Calculated properties

According to PBEsol, Cd₂Zn₂S₃Se in P3m1 (remark: doubtful) has a mean electronic relative permittivity of 6.663, a mean lattice thermal conductivity at 300 K of 4.182 W/(m K), a lattice thermal conductivity across the c axis at 300 K of 4.607 W/(m K), a lattice thermal conductivity along the c axis at 300 K of 3.332 W/(m K), a mean lattice thermal conductivity at 300 K with a single isotope of each element of 4.276 W/(m K) and a long-wavelength refractive index (mean over directions) of 2.581.
At the EV93 level, In₂AlGaS₆ in P1 shows a mean electronic relative permittivity of 5.292 and a long-wavelength refractive index (mean over directions) of 2.300.
According to r2SCAN, PbB2S4 in I422 has a mean electronic relative permittivity of 6.966, a long-wavelength refractive index (mean over directions) of 2.639 and a birefringence (extraordinary less ordinary index) of -0.078.
At the r2SCAN level, Mg₂BeHgZn₂Te₄S₂ in P1 shows a mean electronic relative permittivity of 6.794 and a long-wavelength refractive index (mean over directions) of 2.607.
At the r2SCAN level, K₂In₂Si₃GeO₁₂ in P1 shows a mean electronic relative permittivity of 3.010 and a long-wavelength refractive index (mean over directions) of 1.735.
According to PBEsol, Cs3RbAu2Bi2 in Pm (remark: doubtful) has a mean electronic relative permittivity of 8.384 and a long-wavelength refractive index (mean over directions) of 2.896.
According to PBEsol, K3Ag3AsP in R3m (remark: doubtful) has a mean electronic relative permittivity of 8.303 and a long-wavelength refractive index (mean over directions) of 2.881.
At the r2SCAN+D3(BJ)-ATM level, NaBiHf₂O₆ in R3 (+2% [112̄0] uniaxial strain) shows a mean electronic relative permittivity of 4.605 and a long-wavelength refractive index (mean over directions) of 2.146.
According to r2SCAN+D3(BJ)-ATM, Ba2Ag5BiS6 in C2/m has a mean electronic relative permittivity of 7.620 and a long-wavelength refractive index (mean over directions) of 2.760.
At the PBEsol level, SrPdO₃ in Cmcm (remark: doubtful) shows a mean electronic relative permittivity of 9.702 and a long-wavelength refractive index (mean over directions) of 3.115.
According to r2SCAN+D4, Cs2KRbCa4Sb4 in I4mm has a mean electronic relative permittivity of 5.507 and a long-wavelength refractive index (mean over directions) of 2.347.
According to PBEsol, chalcopyrite ZnGeP2 in I-42d (+2.25% shear strain between [100] and [001]) (remark: doubtful) has a mean electronic relative permittivity of 12.31 and a long-wavelength refractive index (mean over directions) of 3.509. As measured, unstrained ZnGeP2 (I-42d) has a refractive index of 3.14 (at 2300 nm). As measured, unstrained ZnGeP2 (chalcopyrite, I-42d) has an electronic permittivity of 10.07.
At the r2SCAN level, Ta₂SbAsO₁₀ in P4̄ shows a mean electronic relative permittivity of 4.223 and a long-wavelength refractive index (mean over directions) of 2.055.
According to PBEsol, SrPbBr₄ in P4/mmm (remark: doubtful) has a mean electronic relative permittivity of 4.563, a long-wavelength refractive index (mean over directions) of 2.136 and a birefringence (extraordinary less ordinary index) of -0.048.
At the PBEsol+U level, Ba₂SnOS₃ in Immm (remark: doubtful) shows a mean electronic relative permittivity of 6.635 and a long-wavelength refractive index (mean over directions) of 2.576.
According to PBEsol, HgMg₄SSe₄ in R3m (remark: doubtful) has a mean electronic relative permittivity of 5.955 and a long-wavelength refractive index (mean over directions) of 2.440.
At the AM05 level, CaAcGaO₄ in I4mm (cell parameters taken from SrAcGaO₄) shows a mean electronic relative permittivity of 4.424, a long-wavelength refractive index (mean over directions) of 2.103 and a birefringence (extraordinary less ordinary index) of 0.006.
According to PBEsol, KNaAu₂Te₂ in Amm2 (cell parameters taken from KNaAu₂Se₂) has a mean electronic relative permittivity of 7.915 and a long-wavelength refractive index (mean over directions) of 2.813.
According to r2SCAN+D3(BJ)-ATM, Na₂CdSnO₄ in I4̄ has a mean electronic relative permittivity of 3.314, a long-wavelength refractive index (mean over directions) of 1.820 and a birefringence (extraordinary less ordinary index) of 0.067.
According to PBEsol+D3(BJ), CsSrBiBr₆ in P312 has a mean electronic relative permittivity of 3.057, a long-wavelength refractive index (mean over directions) of 1.748 and a birefringence (extraordinary less ordinary index) of -0.108.
According to r2SCAN, Na₂YScSe₂S₂ in P2/m has a mean electronic relative permittivity of 5.448 and a long-wavelength refractive index (mean over directions) of 2.334.
At the r2SCAN level, Na₂AgAsTe₄ in I4̄ (remark: doubtful) shows a mean electronic relative permittivity of 10.93 and a long-wavelength refractive index (mean over directions) of 3.306.
According to PBEsol, PbGe₂Br₆ in C2/m (remark: doubtful: it relaxed to a cell whose proportions differ from the given one's by over 8%) has a mean electronic relative permittivity of 3.647 and a long-wavelength refractive index (mean over directions) of 1.910.
At the AM05 level, ordered Sc₀.₂₅Al₀.₇₅N in Pm shows a mean electronic relative permittivity of 5.251 and a long-wavelength refractive index (mean over directions) of 2.292.